CH₃CH(CH₃)OH adsorbed on the Mo(110) surface with 2.3 preadsorbed Cp ligands per nm² (slab area 1.75 × 10⁻¹⁴ cm² per cell) was studied in rev-vdW-DF2, where its shortest O–Mo bond length between adsorbate and surface equals 2.31 Å, its intramolecular C–C bond length of the adsorbed species equals 1.51 Å and its intramolecular C–O bond length of the adsorbed species equals 1.48 Å.